crystal & symmetry & functional & result \\
\hline
LaIn₂AlS₆ & C2/c & r2SCAN+rVV10 shifted to the HSE06 gap & refractive index n at 6° from [100] (λ = 589 nm) 2.48; index of refraction along b at a wavelength of 589 nm 2.50; RI at 589 nm (close to the ab-plane normal) 2.54 \\
PbGe₂O₆ & P3̄1m & r2SCAN shifted to the HSE06 gap & index of refraction at 589 nm for light polarized perpendicular to the c-axis 2.37; refractive index n in the crystallographic c direction at λ = 589 nm 2.33 \\
CdInPuBr₆ & P3̄1c & r2SCAN+rVV10 shifted to the HSE06 gap & index of refraction at 589 nm for light polarized perpendicular to the c-axis 2.00; refractive index n in the crystallographic c direction at λ = 589 nm 1.98 \\
Sr₂ErCu₂GaO₇ & Ima2 & r2SCAN shifted to the HSE06 gap & real part of the refractive index for E ∥ a at 589 nm 1.93; index of refraction along b at a wavelength of 589 nm 2.36; refractive index n in the crystallographic c direction at λ = 589 nm 2.34 \\
Ba₂Mg₃H₁₀ & C2/m & r2SCAN shifted to the HSE06 gap & refractive index at 45° from [001] at a wavelength of 589 nm 2.02; refractive index n at 23° from [100] (λ = 589 nm) 2.03; index of refraction along b at a wavelength of 589 nm 2.04 \\
C₄H₁₆Cd₂O₁₅S & C2/c & r2SCAN+rVV10 shifted to the HSE06 gap & refractive index n at 16° from [100] (λ = 589 nm) 1.52; refractive index at 33° from [001] at a wavelength of 589 nm 1.58; index of refraction along b at a wavelength of 589 nm 1.62 \\
SrCu₂GeS₄ & Pmn2₁ & r2SCAN shifted to the HSE06 gap & real part of the refractive index for E ∥ a at 589 nm 2.67; index of refraction along b at a wavelength of 589 nm 2.64; refractive index n in the crystallographic c direction at λ = 589 nm 2.73 \\
KNaPb₂F₆ & P2₁/c & r2SCAN shifted to the HSE06 gap & refractive index at 21° from [001] at a wavelength of 589 nm 1.66; index of refraction along b at a wavelength of 589 nm 1.69; refractive index n at 14° from [100] (λ = 589 nm) 1.69 \\
BaB2Se4 & Cccm & r2SCAN+rVV10 shifted to the HSE06 gap & real part of the refractive index for E ∥ a at 589 nm 2.51; index of refraction along b at a wavelength of 589 nm 2.35; refractive index n in the crystallographic c direction at λ = 589 nm 2.34 \\
KAs₂F₇ & P2₁/c & r2SCAN+rVV10 shifted to the HSE06 gap & refractive index at 6° from [001] at a wavelength of 589 nm 1.56; n(589 nm) nearly ⊥ bc 1.57; index of refraction along b at a wavelength of 589 nm 1.58 \\
La₂YRhO₆ & P2₁/c & r2SCAN shifted to the HSE06 gap & refractive index along c* at a wavelength of 589 nm 2.19; real part of the refractive index for E ∥ a at 589 nm 2.21; index of refraction along b at a wavelength of 589 nm 2.23 \\
Li₄NiSi₂O₇ & P1 & r2SCAN+U shifted to the HSE06 gap & index of refraction at 37° to the b-axis for a wavelength of 589 nm 1.65; refractive index n at 30° from [100] (λ = 589 nm) 1.67; refractive index at 34° from [001] at a wavelength of 589 nm 1.68 \\
CaAgGe₂O₆ & C2/c & r2SCAN shifted to the HSE06 gap & index of refraction at 18° to the b-axis for a wavelength of 589 nm 2.11; refractive index at 25° from [001] at a wavelength of 589 nm 2.32; refractive index n at 7° from [100] (λ = 589 nm) 2.37 \\
Tl₃TiOF₅ & P1 & r2SCAN shifted to the HSE06 gap & refractive index at 34° from [001] at a wavelength of 589 nm 1.89; index of refraction at 41° to the b-axis for a wavelength of 589 nm 1.91; refractive index n at 18° from [100] (λ = 589 nm) 2.02 \\
Zn₃GeF₈ & Cm & r2SCAN shifted to the HSE06 gap & refractive index at 6° from [001] at a wavelength of 589 nm 1.50; index of refraction along b at a wavelength of 589 nm 1.52; n(589 nm) nearly ⊥ bc 1.53 \\
AgHgSBr & Pmma & r2SCAN+rVV10 shifted to the HSE06 gap & real part of the refractive index for E ∥ a at 589 nm 2.49; index of refraction along b at a wavelength of 589 nm 2.38; refractive index n in the crystallographic c direction at λ = 589 nm 2.50 \\
TbNi(SO₄)(OH)₃ & P2₁2₁2₁ & r2SCAN+U shifted to the HSE06 gap & real part of the refractive index for E ∥ a at 589 nm 1.70; index of refraction along b at a wavelength of 589 nm 1.70; refractive index n in the crystallographic c direction at λ = 589 nm 1.69 \\
ZrNAt & Pmmn & r2SCAN+rVV10 shifted to the HSE06 gap & real part of the refractive index for E ∥ a at 589 nm 3.08; index of refraction along b at a wavelength of 589 nm 2.58; refractive index n in the crystallographic c direction at λ = 589 nm 2.63 \\
CaPbI₄ & C2/m & r2SCAN shifted to the HSE06 gap+SOC & refractive index n at 13° from [100] (λ = 589 nm) 2.38; refractive index at 16° from [001] at a wavelength of 589 nm 2.47; index of refraction along b at a wavelength of 589 nm 2.50 \\
Rb2ZnSiTe4 & I-42m & r2SCAN+rVV10 shifted to the HSE06 gap & index of refraction at 589 nm for light polarized perpendicular to the c-axis 2.62; refractive index n in the crystallographic c direction at λ = 589 nm 2.95 \\
NaLi₂MnO₄ & Pmn2₁ & r2SCAN+U shifted to the HSE06 gap & real part of the refractive index for E ∥ a at 589 nm 1.93; index of refraction along b at a wavelength of 589 nm 1.93; refractive index n in the crystallographic c direction at λ = 589 nm 1.92 \\
Na₂LaPuS₄ & P2/m & r2SCAN shifted to the HSE06 gap & n(589 nm) nearly ⊥ bc 2.14; refractive index at 3° from [001] at a wavelength of 589 nm 2.35; index of refraction along b at a wavelength of 589 nm 2.40 \\
Rb₂Ga₂Sb₂Se & C2/m & r2SCAN+rVV10 shifted to the HSE06 gap & index of refraction along b at a wavelength of 589 nm 3.26; RI at 589 nm (close to the ab-plane normal) 3.14; refractive index n at 6° from [100] (λ = 589 nm) 3.56 \\
Sr₂CoInO₅ & Cmc2₁ & r2SCAN+U shifted to the HSE06 gap & real part of the refractive index for E ∥ a at 589 nm 2.09; index of refraction along b at a wavelength of 589 nm 2.10; refractive index n in the crystallographic c direction at λ = 589 nm 2.09 \\
BaHfSe₃ & C2/c & r2SCAN+rVV10 shifted to the HSE06 gap & refractive index n in the crystallographic c direction at λ = 589 nm 1.73; index of refraction along b at a wavelength of 589 nm 2.83; refractive index n at 589 nm for polarisation normal to (100) 2.85 \\
LiTl₂US₄ & P2/m & r2SCAN shifted to the HSE06 gap & refractive index n at 35° from [100] (λ = 589 nm) 2.83; index of refraction along b at a wavelength of 589 nm 2.96; refractive index at 19° from [001] at a wavelength of 589 nm 3.37 \\
CsAu₂F₇ & C2/c & r2SCAN shifted to the HSE06 gap & RI at 589 nm (close to the ab-plane normal) 1.53; index of refraction along b at a wavelength of 589 nm 1.69; refractive index n at 8° from [100] (λ = 589 nm) 1.73 \\
La₂NiRhO₆ & P2₁/c & r2SCAN+U shifted to the HSE06 gap & index of refraction along b at a wavelength of 589 nm 1.49; refractive index at 59° from [001] at a wavelength of 589 nm 1.85; refractive index n at 24° from [100] (λ = 589 nm) 2.20 \\
CsCeSn₂Br₈ & P1̄ & r2SCAN+U shifted to the HSE06 gap & refractive index n at 44° from [100] (λ = 589 nm) 1.82; refractive index at 12° from [001] at a wavelength of 589 nm 1.88; index of refraction at 44° to the b-axis for a wavelength of 589 nm 1.91 \\
AgAuCl₆ & C2/m & r2SCAN+rVV10 shifted to the HSE06 gap & index of refraction along b at a wavelength of 589 nm 2.14; refractive index along c* at a wavelength of 589 nm 2.22; real part of the refractive index for E ∥ a at 589 nm 3.35 \\
GaVO₃ & Cmcm & r2SCAN+U shifted to the HSE06 gap & real part of the refractive index for E ∥ a at 589 nm 2.10; index of refraction along b at a wavelength of 589 nm 2.17; refractive index n in the crystallographic c direction at λ = 589 nm 2.09 \\
RbAgCl₂ & Cmcm & r2SCAN+rVV10 shifted to the HSE06 gap & real part of the refractive index for E ∥ a at 589 nm 1.78; index of refraction along b at a wavelength of 589 nm 1.79; refractive index n in the crystallographic c direction at λ = 589 nm 1.74 \\